CuSbSe in Pmn21, (100) surface, 7.7 Å film by GGA-PBEsol → work function 4.59 eV
Bi₂AuAs, (112̄0) surface slab, about 10 Å thick (on the ordered crystal's own axes), with Ag for the outermost Au by HSE → work function 4.23 eV
Cu₂Nb in I4/mmm, (1 0 0)-oriented surface, 5.4 Å film by DFT-LDA → work function 4.61 eV
Mo₆WNb₂ in C2/m, (1 0 0)-oriented surface, 12.1 Å film by GGA-PBEsol → work function 4.03 eV
Zn₂CuY₃ in P4/mmm, (1 0 1)-oriented surface, 9.9 Å film by SG4 → work function 3.30 eV
NiCoRu₂Ge₄ in Cm, (0 1 0)-oriented surface, 5.6 Å film by GGA-PBEsol → work function 4.80 eV
AgAu₂ in Pnma, (1 0 0)-oriented surface, 5.8 Å film by r²SCAN (remark: doubtful: the k-mesh, or the interpolation on it, may be too coarse) → work function 4.65 eV
SnNi, (112̄0) surface slab, about 14 Å thick, with Sb for the outermost Sn by r²SCAN → work function 4.76 eV